Computed values

We ran r²SCAN on Y$_2$Ag$_3$Al$_5$ (Ibam) and found that its Y 4d partial density of states at the Fermi level per eV per Y atom is 0.75, its Ag 4d partial density of states at the Fermi level per eV per Ag atom is 0.058 and its Al 3p partial density of states at the Fermi level per eV per Al atom is 0.28.
When ScTi$_2$InN (P4/mmm) is calculated with r²SCAN, the mean Bader atomic volume of scandium is 10.9 Å³, the mean Bader atomic volume of titanium is 12.3 Å³, the mean Bader atomic volume of indium is 30.0 Å³ and the mean Bader atomic volume of nitrogen is 13.0 Å³.
When TiPt9Al2 (P4/mmm) is calculated with r²SCAN, the volume is 14.8 Å³/atom.
When the 193Ir Mössbauer spectrum of RbLa9Ir4O24 (I4/m) is calculated with r²SCAN, the ⟨δ⟩ relative to Ir metal is 0.07 mm/s.